DFT results

Q: What does N12 give for Ti6PdSe2 (P-62m) (on the lattice of Zr6PdSe2)?
A: The density of states within about 0.2 eV of the Fermi energy is 0.912 states/eV per atom.

Task: estimate the r2SCAN result for W₂RuCo₅ (Amm2) ([010] axis strained uniaxially by -3%).
Answer: density of states within about 0.2 eV of the Fermi energy 0.843 states/eV per atom, strain energy per atom 16.21 meV/atom and uniaxial stress σ (positive in tension) -15.14 GPa